Crystal  Space group  Case  Method  Remark  Result
Pt2B  P63/mmc, #194  Ni_Pt center, sublattice concentration 1/16  MACE-MPA-0 (machine-learned potential)  -  substitution energy 0.18 eV
Pd2RhY3Mg3  P-62m, #189  (10-10) slab, film thickness 6.3 Å  SevenNet-l3i5 (machine-learned potential)  -  surface energy 0.77 J/m2
CrSeI  Pmmn, #59  nanosheet, 3L  rVV10  -  electron affinity 5.29 eV
TlI3 (thallium triiodide)  Pnma, #62  (010) slab, film thickness 12.4 Å  HSE06  -  mean distance to the nearest neighbour 3.038 Å; distance between the film's outermost nuclei 10.34 Å; shortest distance between two atoms 2.819 Å
Al3CuFe2  P4/mmm, #123  -  MACE-MPA-0 (machine-learned potential)  -  energy of formation -0.32 eV/atom
Pt7Sn3  C2/m  -  GGA-PBEsol  -  lowest optical phonon at the zone centre (negative if imaginary) 42.18 cm⁻¹
Hf5S2Se6Te2  P3m1  neutral Te vacancy (site 2 of 2), 45-atom cell, from the pure elements  SevenNet-0 (machine-learned potential)  doubtful: it includes the strain energy of another functional's geometry  defect formation energy 2.02 eV
AuYSi  P-62m, #189  (10-10) slab, film thickness 6.0 Å  TM  doubtful: it includes the strain energy of another functional's geometry  surface energy 1.84 J/m2
CoWGe  P31m, #157  Sb_Ge center (9-fold site), sublattice concentration 1/9  MACE-MPA-0 (machine-learned potential)  -  substitution energy 1.02 eV
Ti2ZrN3  P-3m1, #164  -  LDA  -  density of states within about 0.4 eV of the Fermi level 0.383 states/eV per atom
Ba3Sr3Sn2PbGe3  C2  -  PET-OMAD-S (machine-learned potential)  -  transverse speed of sound in a polycrystal 1.733 km/s; elastic Debye temperature 178.2 K
ZrHfSi4  P-1, #2  -  rSCAN  -  density of states within about 0.4 eV of the Fermi level 0.270 states/eV per atom
Sc4As2PS  Imma, #74  -  PET-OMAD-S (machine-learned potential)  -  transverse speed of sound in a polycrystal 3.648 km/s; elastic Debye temperature 453.2 K
Ge7Si3  I-4m2, #119  -  HSE06  -  theoretical widest gap near the Fermi level 0.924 eV; theoretical gap between filled and empty levels 0.924 eV
GaCu4Te5  R3m, #160  -  optB88-vdW  doubtful: it includes the strain energy of another functional's geometry  energy of formation -0.07 eV/atom
NaBi3O4Br2  Amm2  S substituting for O, 1 in 12  r²SCAN  -  lattice constant a 5.645 Å; lattice constant b 5.654 Å; lattice constant c 12.83 Å; mean distance from the doped site to its 4 nearest neighbours 2.587 Å; change in volume per atom 4.102 %